Calculations on TiAlGa2O6 (space group R3) with MACE-MPA-0 (machine-learned potential) yield an E_f of -2.5 eV/atom.

Calculations on PtNiGe2 (space group Pmc21) with PET-OMat-S (machine-learned potential) yield an E_f of -0.4 eV/atom.

With MACE-MPA-0 (machine-learned potential), we obtain for Ta2Se4S (space group Cm) (remark: doubtful: it includes the strain energy of another functional's geometry) an E_f of -0.6 eV/atom.

Calculations on In3AlS6 (space group R3) with PBEsol yield an E_f of -0.7 eV/atom.

Calculations on Ti2SeS (space group Imm2) with r²SCAN (remark: doubtful: it includes the strain energy of another functional's geometry) yield an E_f of -1.4 eV/atom.

With LDA, we obtain for IrCoSi2 (space group P2_1) (remark: doubtful: it includes the strain energy of another functional's geometry) an E_f of -0.7 eV/atom.

Calculations on MgCdZn6O8 (space group Imm2) with MACE-MPA-0 (machine-learned potential) yield an E_f of -1.6 eV/atom.

With LDA, we obtain for Ni2Pt4Si3 (space group Amm2) (remark: doubtful: it includes the strain energy of another functional's geometry) an E_f of -0.6 eV/atom.

With r²SCAN+D3(BJ), we obtain for an ultrathin sheet of In6Se5S (space group Cm) (layer number N = 1) an E_f of -0.6 eV/atom.

Calculations on CoWP (space group Pnma) with PBE yield an E_f of -0.5 eV/atom.

With LAK, we obtain for TiTaMo2Si8 (space group C222) (remark: doubtful: it includes the strain energy of another functional's geometry) an E_f of -0.3 eV/atom.

With LDA, we obtain for tetragonal tungsten silicide (space group I4/mmm) an E_f of -0.4 eV/atom. In the lab, it shows a formation enthalpy of -94.1 kJ/mol, or -0.325 eV/atom (298 K).

Calculations on antiperovskite La3InN with MACE-MPA-0 (machine-learned potential) yield an E_f of -0.9 eV/atom.

Calculations on HfZr (space group P-6m2) with PET-MAD-S 1.6 (machine-learned potential) yield an E_f of 0.0 eV/atom.

With PBE, we obtain for zincblende cadmium monoxide (remark: doubtful: it includes the strain energy of another functional's geometry) an E_f of -1.0 eV/atom. In the lab, CdO (fcc, Fm-3m) shows a formation enthalpy of -258.2 kJ/mol (298 K).

With MACE-MPA-0+D3(BJ) (machine-learned potential), we obtain for Sn2S3Se (space group Cm) an E_f of -0.5 eV/atom.